r2SCAN+SOC gives a neutral antimony-on-selenium antisite defect in AgCu2SbSe4 (space group No. 121) (cell size N_atoms = 32) a DOS within ~0.4 eV of E_F of 0.323 states/eV per atom.
PBEsol gives Nb4Co6SiGe (space group No. 187) a DOS within ~0.4 eV of E_F of 1.137 states/eV per atom.